epsilon-TiO, Pt atom occupying a Ti lattice site (6-fold site), sublattice concentration 1/18 | r2SCAN+rVV10 (remark: doubtful: it includes the strain energy of another functional's geometry) | energy of substitution 6.73 eV
Bi2Sb2STe5 (P-1), Hf substituting for Sb, 1 in 6 | PET-OMat-S+D3(BJ) (machine-learned potential) | energy of substitution -2.16 eV